Computed values

V2CuO6 (space group #2)
functional: GGA-PBEsol
volume: 12.7 Å³/atom

PdS (space group P63/mmc)
functional: SCAN
mean density of states in a window of roughly ±0.2 eV centred on E_F: 0.496 states/eV per atom